Calculated properties

Rb$_4$Te$_3$Se in Pm (at the lattice parameters of Cs$_4$Te$_3$Se) was studied in Hartree-Fock, where its optical absorption threshold at 10 per micron equals 7.604 eV, its optical reflectance for 589 nm light equals 6.309 %, its n at 589 nm equals 1.671, its k (589 nm) equals 0.000, its n at 193 nm equals 1.919 and its k (193 nm) equals 0.000.

Within LDA, MnPtPd2 in P4/mmm (remark: without LO-TO splitting) is found to have a highest Γ-point phonon frequency of 237 cm-1.

Ge$_2$TeS$_3$ in C2 was studied in HSE06, where its V/N equals 27.7 Å^3/atom.

Within GW (G0W0@r2SCAN), InAlHgSe$_2$Te$_2$ in C2 is found to have a theoretical smallest direct gap of 1.867 eV.

In$_2$TlKCl$_4$ in P2/m was studied in r2SCAN, where its V/N equals 32.4 Å^3/atom.

nickel diselenide in R$\bar{3}$m was studied in HSE06+D3(BJ), where its theoretical energy band gap equals 0.00 eV.

ScYN$_2$ in C2 was studied in r2SCAN, where its V/N equals 13.1 Å^3/atom.

Within HSE06, CaSn2S3 in P-3m1 (at 4.5 GPa) is found to have a dilatation ΔV/V of -6.471 %.

Within r2SCAN, SnCo$_2$ in P6$_3$/mmc is found to have a D(E) averaged from about 0.2 eV below to about 0.2 eV above E$_F$ of 1.526 states/eV per atom, a spin polarisation near the Fermi level of -77.19 % and a largest local magnetic moment (spin contribution) of 1.724 Bohr magnetons.

Within MACE-MPA-0 (machine-learned potential), Sn$_3$Ag$_2$Ni in P3m1 (remark: without LO-TO splitting) is found to have a highest Γ-point phonon frequency of 194 cm-1.

Within B1WC, HfZr2S5Te in P1 (P1 order with 67% unlike pairs) is found to have a theoretical energy band gap of 1.46 eV.

layered perovskite strontium pyroniobate in Cmc2$_1$ (uniaxial strain ε = -3% along [100]) was studied in r2SCAN, where its longest Sr bond length in the first coordination shell equals 3.208 angstrom and its mean ε$_{trans}$ equals 1.319 %.